## CH₃OH adsorbed on Mo(321) already carrying 9.0 CO adsorbates per square nanometre, 1.11 nm² cell
rev-vdW-DF2 results
remark: the layer has a lower arrangement that the search missed; the search may have missed a lower arrangement of the layer
shortest bond from adsorbate O to surface Mo: 2.16 Å
longest C-H bond length within the adsorbate: 1.10 Å
C-O bond length within the adsorbate: 1.45 Å
O-H bond length within the adsorbate: 1.01 Å